DFT results

a-InGaZnO4 (cooling rate 270 K/ps), O atom (bonded to 1 In, 1 Ga and 2 Zn; 2.50 Å from the defect) at interstitial H (charge -1; as H on metal; nearest metals In at 1.8 Å, Zn at 2.1 Å, In at 2.8 Å, Ga at 3.1 Å and Zn at 3.3 Å) by LAK on r2SCAN geometries (remark: such values missed their lab check; a learned potential made the glass; usually not the lowest form at this charge; includes a lasting rearrangement of the glass) -> ¹⁷O C_Q -3.59 MHz